According to r2SCAN, one impact of a neutral 25 eV Ar atom on F-modified Si(100) (13.5 F nm⁻² added to the bare p(2×2) buckled-dimer reconstruction) (incident along the normal, on a line that passes 0.72 Å from F 1.0 Å above the top and 1.81 Å from Si 0.2 Å below the top, slab at 0 K) (remark: not checked against measurements; one trajectory, not a mean) has a net energy change of the relaxed slab plus any departed species at rest, relative to the pristine slab and the free projectile of 2.84 eV.